Simulation summary

Within r2SCAN, Li6Mn2O5 (Immm) is found to have a volume of 9.5 A^3/atom.
Within r2SCAN+D4, triclinic PN<sub>3</sub>S<sub>2</sub>Cl<sub>4</sub> (P1) is found to have a volume of 22.6 A^3/atom.